Simulation summary

HISS predicts that the N_O defect in amorphous InGaZnO4 with a low mass density of 5.24 g cm⁻³ (at an O site originally bonded to Ga at 1.80 Å, Ga at 1.87 Å, Zn at 1.95 Å) (remark: a learned potential made the glass; not checked against measurements, and a related check on crystals missed; a single hole may be bound too weakly; one site in one model) has a transition level below conduction band (+1/0) of 2.06 eV, a transition level below conduction band (0/-1) of 0.77 eV, a transition level above valence band (+1/0) of 1.16 eV and a transition level above valence band (0/-1) of 2.45 eV.
DD-PBE0 gives F_O in amorphous In-Zn oxide (In:Zn = 1:5) (at an O site originally bonded to Zn at 2.02 Å, Zn at 2.04 Å, Zn at 2.05 Å, In at 2.30 Å) (remark: a learned potential made the glass; not checked against measurements; one site in one model; the ion has left its site, so it's more like an interstitial near a neutral vacancy) a transition level below conduction band (+1/-1) of -0.41 eV.
HSE06 (relaxed in HSE06) predicts that the O-site N dopant in amorphous InGaZnO (In/Ga/Zn = 1/1/2) (at an O site originally bonded to Ga at 1.92 Å, Zn at 1.94 Å, Zn at 2.03 Å, In at 2.20 Å) (remark: a learned potential made the glass; not checked against measurements, and a related check on crystals missed; the RPA puts such levels lower in energy; one site in one model) has a transition level below conduction band (+1/-1) of 1.03 eV.
rev-vdW-DF2 predicts that Ta on B's site in free-standing monolayer h-BN (remark: the electrons may not be bound; the conduction band edge is a weakly bound state; such values missed their lab check) has a transition level below conduction band (0/-1) of 0.08 eV.
HSE06 (relaxed in HSE06) predicts that interstitial oxygen in amorphous indium gallium oxide (In:Ga = 2:1) (at a site where it rests at charge 0 as a peroxide ion, with O bonded to Ga at 1.88 Å, In at 2.39 Å, and O bonded to Ga at 1.90 Å, In at 2.23 Å) (remark: a learned potential made the glass; not checked against measurements, and a related check on crystals missed; the RPA puts such levels lower in energy; one site in one model) has a transition level below conduction band (0/-2) of 0.77 eV.
HISS predicts that an O2 molecule at an interstitial site in amorphous InGaZnO with an In:Ga:Zn ratio of 2:1:3 (at a site beside a void where it rests at charge 0 as a triplet O2 molecule, with O bonded to Zn at 2.39 Å, and O bonded to Zn at 2.20 Å, Zn at 2.35 Å) (remark: a learned potential made the glass; not checked against measurements, and a related check on crystals missed; one site in one model) has a transition level below conduction band (0/-2) of 1.26 eV, a transition level below conduction band (0/-1) of 1.19 eV and a transition level below conduction band (-1/-2) of 1.33 eV.
HISS predicts that N_O in amorphous In-Zn oxide (In:Zn = 1:3) (at an O site originally bonded to Zn at 1.92 Å, Zn at 1.96 Å, Zn at 1.99 Å, Zn at 2.02 Å) (remark: a learned potential made the glass; not checked against measurements, and a related check on crystals missed; a single hole may be bound too weakly; one site in one model) has a transition level below conduction band (+1/0) of 0.59 eV, a transition level below conduction band (0/-1) of 0.55 eV, a transition level above valence band (+1/0) of 2.37 eV and a transition level above valence band (0/-1) of 2.41 eV.
r2SCAN gives an O vacancy with one H inside, in amorphous InZnO (cation ratio In:Zn = 2:1) (mean over sites) (remark: a learned potential made the glass; not checked against measurements; the RPA puts such levels lower in energy; leaves out sites that trap nothing, so probably too deep for the whole film; some of its traps are shallow in r2SCAN, and may ionise in a larger cell) a transition level below conduction band (+1/-1) of -1.27 eV and a transition level below conduction band (+1/-1, after any downhill hop at each charge) of -1.43 eV.